DFT results

Formula	Method	Remark	Formation energy (against CH4(g) and H2(g)) [eV]
CCC adsorbate on Ru(0001)	r2SCAN+rVV10//rev-vdW-DF2	the same calculation in rev-vdW-DF2 missed its lab check	4.67